Computed values

At the PET-OMat-S (machine-learned potential) level, rhombohedral In5PSb4 (R3m) shows a heat of formation of -0.10 eV/atom.

According to PET-OMat-S (machine-learned potential), orthorhombic Al7P3Sb4 (Imm2) has a heat of formation of -0.29 eV/atom.

According to GGA-PBEsol, tetragonal Mn-Co-Pt-Ni compound Mn2CoPtNi12 (I4/mmm) has a heat of formation of -0.04 eV/atom.

According to PBEsol+SOC, cubic thallium phosphide (TlP) (Pm-3m) has a heat of formation of 0.55 eV/atom.

At the r2SCAN meta-GGA level, rhombohedral Si4C3Ge (R3m) (remark: doubtful: it includes the strain energy of another functional's geometry) shows a heat of formation of 0.03 eV/atom.

According to PBE+rVV10L, trigonal WSSe (P-3m1) has a heat of formation of -0.71 eV/atom.

At the r2SCAN meta-GGA level, tetragonal titanium tin oxide (Ti2Sn3O10) (P-42_1m) shows a heat of formation of -2.43 eV/atom.

At the SevenNet-l3i5 (machine-learned potential) level, monoclinic gallium indium nitride (Ga3InN4) (C2/m) shows a heat of formation of 0.10 eV/atom.